r²SCAN ΔSCF on r²SCAN+rVV10 geometries predicts that an N atom (bonded to 2 H and N, and to Hf of the surface; donating an H bond to O) of intact adsorbed N2H4 on aminated m-HfO2(001) surface with bridging NH2 and bridging OH coverages of 3.8 and 3.8 nm⁻², respectively (coverage 0.95 × 10¹⁴ cm⁻²) (remark: not checked against measurements; the surface is metastable, as it has a lower form) has a N 1s core-electron binding energy shift (ΔCEBE) relative to N bound to 2 H and N in an isolated N2H4 molecule of -0.59 eV, a N 1s chemical shift in the initial-state approximation, referenced to nitrogen bonded to 2 H and one N in the free N2H4 molecule of 1.33 eV and a N 1s BE shift due to final-state effects (ref. N bound to 2 H and N in N2H4 vapour) of -1.92 eV.